[transition-state theory on ωB97M(2)//PBE0-D3(BJ)] gas-phase reaction Sn(dmap)2 + H2O → Sn(OH)(dmap) + Hdmap, dmap: 1-dimethylamino-2-propoxo (remark: not checked against measurements; the saddle lies below the separated products; the barrier from the reactants' complex may be much higher): log10 of the rate per molecule in s⁻¹ under 100 Pa of the co-reactant (200 °C) = -2.3, log10 of the rate per molecule in s⁻¹ under 100 Pa of the co-reactant (300 °C) = -1.5, log10 of the rate per molecule in s⁻¹ under 100 Pa of the co-reactant (400 °C) = -0.9
[LDA] anatase-phase TiO2 with 2 B substituted for Ti and 1 O atom removed in a cell of 16 formula units, lowest arrangement found, stress-free (remark: the same calculation in r2SCAN+rVV10 missed its lab check; these methods wrongly put other TiO2 phases below rutile): energy relative to the rutile phase = 18.0 meV per formula unit